Computed values

HfNbTi2O8 (Pmmm), -2% biaxial strain in the (100) plane by DFT-PBE => first-shell Hf bond distance (max.) 2.050 Å, strain along the (100) plane normal 1.571 %
hafnium titanium ruthenium nitride (Hf2TiRuN4) (Pmmm, No. 47), at 4 GPa by DFT-PBE => first-shell Hf bond distance (max.) 2.222 Å, relative volume change -1.423 %
hafnium zirconium titanium nitride (HfZrTi2N4) (Pmmm, No. 47) by DFT-PBEsol => first-shell Hf bond distance (max.) 2.192 Å
polar orthorhombic HfO2 (Pca21, No. 29), -2% biaxial strain in the (001) plane by DFT-PBE => first-shell Hf bond distance (max.) 2.215 Å, strain along the (001) plane normal 1.247 %
hafnium titanium oxide (HfTi3O8) (Immm, No. 71), -1% uniaxial strain along [010] by DFT-PBE => first-shell Hf bond distance (max.) 2.083 Å, average strain perpendicular to the loading direction 0.111 %
hafnium vanadium selenide (HfVSe4) (P2/m, No. 10), -0.75% biaxial strain in the (100) plane by PBE+D3(BJ) => first-shell Hf bond distance (max.) 2.627 Å, strain along the (100) plane normal 0.450 %
hafnium zirconium titanium oxide (HfZrTi2O8) (Pm, No. 6), +1.6% biaxial strain in the (001) plane by DFT-PBE => first-shell Hf bond distance (max.) 2.065 Å, strain along the (001) plane normal -2.498 %
Hf2TiN3 (C2/m), +3.6% uniaxial strain along [001] by DFT-PBE => first-shell Hf bond distance (max.) 2.301 Å, average strain perpendicular to the loading direction -0.908 %
hafnium nickel germanide (HfNiGe2) (Pmn21, No. 31), -2.4% uniaxial strain along [001] by DFT-PBEsol => first-shell Hf bond distance (max.) 3.167 Å, average strain perpendicular to the loading direction 0.537 %
hafnium zirconium nitride (Hf3Zr2N5) (C2/m, No. 12), +1.5% biaxial strain in the (001) plane by DFT-PBE => first-shell Hf bond distance (max.) 2.307 Å, strain along the (001) plane normal -0.963 %
hafnium titanium nitride (Hf2Ti5N7) (Immm, No. 71), -3.6% biaxial strain in the (001) plane by DFT-PBEsol => first-shell Hf bond distance (max.) 2.247 Å, strain along the (001) plane normal 2.622 %
niobium hafnium oxide (NbHf3O8) (C222, No. 21), +0.8% uniaxial strain along [100] by DFT-PBEsol => first-shell Hf bond distance (max.) 2.114 Å, average strain perpendicular to the loading direction -0.352 %
HfGeSi2O8 (Pm, No. 6), -1.5% biaxial strain in the (010) plane by DFT-PBEsol => first-shell Hf bond distance (max.) 2.066 Å, strain along the (010) plane normal 1.027 %
hafnium zirconium titanium silicide (HfZrTi2Si4) (Pm, No. 6), +1% biaxial strain in the (001) plane by DFT-PBE => first-shell Hf bond distance (max.) 2.841 Å, strain along the (001) plane normal -0.831 %
potassium hafnium fluoride (K2HfF6) (C2/c, No. 15), +2% biaxial strain in the (001) plane by DFT-PBEsol => first-shell Hf bond distance (max.) 2.204 Å, strain along the (001) plane normal -1.405 %
HfNBr (Pmmn), at 6 GPa by PBE+D3(BJ) => first-shell Hf bond distance (max.) 2.115 Å, relative volume change -10.93 %